Calculated properties

rev-vdW-DF2 run on HfIn2 (P4/mmm) finished: calculated E_gap = 0.0 eV
HSE06 run on La2PtAl3 (R-3m), at 1 GPa finished: cell volume per atom = 21 Å³/atom